{"compound": "Na2ZnSiS4", "space_group": "I-4", "system": "(100) surface", "method": "r2SCAN meta-GGA", "ionization energy [eV]": 6.28}
{"compound": "HoNi2Al5", "space_group": "Immm", "method": "r2SCAN meta-GGA", "shear modulus [GPa]": 68, "Young's modulus [GPa]": 169}
{"compound": "Ti₄N₅(100) slab", "space_group": "No. 87", "method": "DFT (PBEsol)", "work function [eV]": 4.43}
{"compound": "Al₄Ba", "space_group": "No. 139", "method": "DFT (PBEsol)", "mean energy of a set of vacancies [eV]": 1.39}
{"compound": "MgO", "space_group": "Fm-3m", "method": "DD-r2SCANH", "excess of the least direct gap over the band gap by DD-r2SCANH [eV]": 0.00}
{"compound": "SnAlCuS₄", "space_group": "No. 74", "method": "r2SCAN+rVV10", "formation energy [eV per atom]": -0.80}
{"compound": "Ru₃Ta", "space_group": "No. 187", "system": "carbon in an interstitial position (Cᵢ)", "method": "r2SCAN meta-GGA", "binding energy of one added C atom [eV]": 0.11, "volume that one added C atom takes up [Å³]": 6.7, "change of the cell's net moment with one C atom added [μB]": 0.00}
{"compound": "Ag₂SrSiS₄", "space_group": "No. 23", "method": "r2SCAN meta-GGA", "electronic permittivity by r2SCAN": 5.74}
{"compound": "SnTlBr₂F", "space_group": "No. 44", "method": "HSE06+D3", "magnetic moment [μB per atom]": 0.00}
{"compound": "ScCo2B2", "space_group": "I4/mmm", "method": "r2SCAN meta-GGA", "magnetic moment [μB per atom]": 0.00}
{"compound": "Sn₄Ti₆Zr", "space_group": "No. 194", "method": "r2SCAN+rVV10", "volume [Å³ per atom]": 19.4}
{"compound": "In₃₂CAs₂₈P₄", "space_group": "No. 3", "system": "without spin polarization", "method": "r2SCAN+rVV10", "formation energy [eV per atom]": -0.28}